Calculations on the Mn_Al defect in gamma-TiAl (on 1 of 16 sublattice sites) with DFT-r2SCAN yield a density of states within about 0.4 eV of the Fermi level of 0.788 states/eV per atom.
With DFT-PBEsol, we obtain for Sc4BBrCl4 (C2/m) (remark: without LO-TO splitting) a highest zone-center phonon frequency of 566 cm⁻¹.
With DFT-r2SCAN, we obtain for the (11-20) surface of SrPdTe (P-6m2) (9.2 Å film) a surface energy of 0.69 J/m².
With PET-OMAD-S (machine-learned potential), we obtain for Sr2HfTe4 (Pbam) (remark: without LO-TO splitting) a highest zone-center phonon frequency of 165 cm⁻¹.
Calculations on the Ti_Co defect in C15 NbCo2 (Fd-3m) (on 1 of 16 sublattice sites) with rSCAN yield a substitution energy of -0.64 eV.
Experiment gives undoped AgGaTe2 (chalcopyrite, I-42d) a band gap of 1.32 eV (300 K). Calculations on Be substituting for Ag in AgGaTe2 (I-42d) (1 in 8) with DFT-HSE06 yield a calculated widest gap near the Fermi level of 1.044 eV and a calculated gap between filled and empty levels of 0.000 eV.
With DFT-r2SCAN, we obtain for a neutral Sc interstitial in Sc2Ga2GeO8 (C2/m) (26-atom cell) a net spin moment of the cell of 1 μB and a largest spin moment on one atom of 0.178 μB.
With DFT-PBEsol, we obtain for ScNbFeSiGe (Cm) a formation energy of -0.66 eV per atom.
Calculations on La5ZrZn6Sn6 (P3) (dopants far apart) with MACE-MPA-0 (machine-learned potential) yield an interaction energy of the pair (negative for attraction) of -0.576 eV.
Experimentally, bulk LuPO4 (I41/amd) has a band gap of 8.27 eV (approximate). With r2SCAN+rVV10, we obtain for the (001) surface of LuPO4 (I41/a) (5.5 Å film) a calculated band gap of 5.40 eV.
Calculations on CsLi3Nb4S12 (Im-3) with MACE-MPA-0 (machine-learned potential) yield a bulk modulus of 57 GPa.
Calculations on the neutral V_As defect (site 3 of 3) in B6PAs3Sb2 (P3m1) (48-atom supercell, referenced to the pure elements) with r2SCAN+D4 (remark: doubtful: it includes the strain energy of another functional's geometry) yield a formation energy of 5.55 eV.
With DFT-HSE06, we obtain for a (10-10) slab of Ti2CuAl3 (P63/mmc) (d_slab = 13.3 Å) a density of states within about 0.2 eV of the Fermi level of 0.347 states/eV per atom, a spin polarisation near the Fermi level of -34.78 % and a largest spin moment on one atom of 1.113 μB.
With PET-MAD-S 1.6 (machine-learned potential), we obtain for the Sb_Sn defect (next to 3 Ge and 1 Si) in Si2GeSn (P3m1) (on 1 of 12 sublattice sites) a substitution energy of 0.28 eV.
Calculations on a (110) slab of AgCu5 (P4/mmm) (d_slab = 7.5 Å) with HISS (remark: doubtful) yield a density of states within about 0.2 eV of the Fermi level of 0.240 states/eV per atom.
Calculations on Cd substituting for Zn in ZnInPS (R3m) (1 in 7) with MACE-MPA-0 (machine-learned potential) yield a substitution energy of 0.15 eV.